Task: estimate the r2SCAN meta-GGA result for a (11-20)-oriented surface of iridium trioxide (IrO3) (R-3c).
Answer: γ_surf 0.95 J m⁻²

Task: estimate the r2SCAN+rVV10 result for a (100)-oriented AgAsS surface (Pnma).
Answer: γ_surf 0.43 J m⁻²

Task: estimate the r2SCAN+rVV10 result for a (11-22)-oriented Ba3AsP2 surface (P-62m) (remark: may be polar).
Answer: γ_surf 0.77 J m⁻²

Q: What does r2SCAN meta-GGA give for a (010)-oriented Hg2ZnS3 surface (Cc)?
A: The γ_surf is 0.32 J m⁻².

Q: What does r2SCAN meta-GGA give for a (010)-oriented MnNi5 surface (Cmmm)?
A: The γ_surf is 2.54 J m⁻².

Q: What does r2SCAN meta-GGA give for a (111)-oriented TiW surface (Cmmm)?
A: The γ_surf is 2.54 J m⁻².

Task: estimate the r2SCAN meta-GGA result for a (332)-oriented Ta2Ga surface (I4/mcm).
Answer: γ_surf 2.59 J m⁻²

Task: estimate the r2SCAN meta-GGA result for a (10-12)-oriented PbSc3N2 surface (P6_3/mmc).
Answer: γ_surf 1.42 J m⁻²